Simulation summary

According to r2SCAN-D4//ωB97X-D3(BJ), the gas-phase DEA channel NbO₂(OH) + e⁻ → NbO₂⁻ + OH (remark: not checked against measurements) has a thermochemical onset at 0 K of 3.18 eV.

According to PBE0-D3(BJ)//ωB97X-D3(BJ), the gas-phase dissociative electron attachment e⁻ + Te(vinyl) → Te + C2H3⁻ (remark: not checked against measurements) has a thermochemical onset at 0 K of 2.18 eV.